DFT results

[PBEsol] W3MoC4 (No. 44): softest optical mode frequency at q = 0 (negative if unstable) = 179.9 cm^-1
[TM] Cu2TeBr6 (No. 148), freestanding sheet, 1L (remark: doubtful: it includes the strain energy of another functional's geometry): formation energy from the elements = -0.38 eV/atom
[r2SCAN] Y5FeTe4 (No. 87): calculated band gap = 0.00 eV
[HISS] AgCuSb(001) slab (No. 129), film thickness 12.6 Å (remark: doubtful): DOS within ~0.2 eV of EF = 0.380 states/eV per atom
[r2SCAN+SOC] CaIr2Ge2 (I4/mmm): DOS within ~0.4 eV of EF = 0.285 states/eV per atom
[r2SCAN] Y4AgIn (P4/mmm), (110) surface, 7.5 Å film: DOS within ~0.2 eV of EF = 0.990 states/eV per atom
[BEEF-vdW] Y3Zn2Ga (P-3m1): DOS within ~0.4 eV of EF = 0.795 states/eV per atom
[r2SCAN] Ga2B3N5 (No. 8), Zn incorporated on the Ga sublattice (site 1 of 2), 1 out of 6: cell parameter a = 9.213 Å, cell parameter along the b axis = 2.737 Å, c-axis lattice parameter = 7.004 Å, average distance from the impurity site to the 4 nearest atoms = 1.946 Å, per-atom volume change ΔV/V0 = -0.341 %
[HSE06] Au5Ag(10-10) slab (No. 189), film thickness 4.3 Å (remark: doubtful): work function = 5.24 eV
[rev-vdW-DF2] InCu3Au4Sn4(100) slab (No. 12), film thickness 19.9 Å: work function = 4.50 eV
[PBEsol] TiSbTe (Immm), (001) surface, 12.9 Å film: E_surf = 1.49 J m⁻²
[PBEsol] MgV5Ru6(001) slab (No. 71), film thickness 12.6 Å: calculated band gap = 0.00 eV
[TASK] Pb4Cd2Se5Te (P-3m1): average electron effective mass = 0.20 m₀
[HSE06] monoclinic lanthanum orthophosphate: calculated largest Eg near the Fermi energy = 7.453 eV, calculated E_gap (HOMO-LUMO) = 7.453 eV [experimental value: band gap = 8.7 eV]
[LDA] Ag5CuAu2 (No. 25) (remark: doubtful: it includes the strain energy of another functional's geometry): formation energy from the elements = 0.03 eV/atom
[SevenNet-0 (machine-learned potential)] Zr3TiN (No. 166), O incorporated on the N sublattice, 1 out of 7: energy of substitution = -1.47 eV
[r2SCAN] ScAuO3 (No. 65), Co incorporated on the Au sublattice (site 2 of 2), 1 out of 6: total magnetization of the cell = 2 μ_B, largest on-site spin moment = 1.719 μ_B
[PBEsol] LaTl5Te4 (C2/m), (010) surface, 4.6 Å film: E_surf = 0.28 J m⁻²
[r2SCAN] CaIn2Te2S2 (No. 5): formation energy from the elements = -0.94 eV/atom
[PBEsol] Ba2SrAu3O6 (No. 12): calculated band gap = 0.00 eV
[r2SCAN] TaTi2O6(001) slab (No. 136), film thickness 4.5 Å: mean NN distance = 1.895 Å, geometric slab thickness excluding atomic radii = 2.829 Å, shortest interatomic contact = 1.885 Å
[PBEsol] Sn2Ge4Te5S (Pm): energy of mixing ΔE_mix (reference states: SnGe2Te3 and SnGe2S3, both in space group P21/m) = 2.883 meV atom⁻¹
[PBEsol+DMFT] RuI3 (P63/mcm), neutral I-on-Ru antisite, 24-atom cell: maximum dynamically screened moment of a d shell in the paramagnetic state = 0.280 μ_B, max. d-shell μ_inst = 1.401 μ_B
[r2SCAN] RbK2Bi (No. 225), Ba incorporated on the Rb sublattice, 1 out of 8 (remark: doubtful: the moment doesn't fit the electron count, so bands are partly filled on this k-mesh): total magnetization of the cell = 0.750 μ_B, largest on-site spin moment = 0.039 μ_B
[PBEsol] SrCa5Zn6(100) slab (No. 65), film thickness 7.8 Å: work function = 3.13 eV
[HSE06] AgCdAlTe3(010) slab (No. 8), film thickness 4.4 Å: mean NN distance = 2.617 Å, geometric slab thickness excluding atomic radii = 2.924 Å, shortest interatomic contact = 2.535 Å
[r2SCAN] Cd4SnGeO8 (No. 216), neutral Sn antisite on the Ge site, 56-atom simulation cell: mean outward relaxation of the nearest neighbours around the defect = 0.184 Å, largest atomic shift in the host crystal = 0.184 Å
[PBEsol] monoclinic TbHO2: net spin moment = 1.50 Bohr magnetons per atom
[HSE12] ScHfSn, (100)-oriented film, film thickness ca. 8 Å, Miller indices {110} referred to the underlying tetragonal lattice: DOS within ~0.2 eV of EF = 0.659 states/eV per atom
[MS-B86bl] Mg3PdZn(110) slab (No. 12), film thickness 8.7 Å: calculated band gap = 0.00 eV
[MACE-MPA-0 (machine-learned potential)] Hf4Ta3MoGe4 (No. 6): polycrystalline shear wave velocity = 2.677 km/s, elastic-constant Debye temperature TD = 340.3 K
[r2SCAN+SOC] Nb5SiAs2 (No. 140): DOS within ~0.4 eV of EF = 0.512 states/eV per atom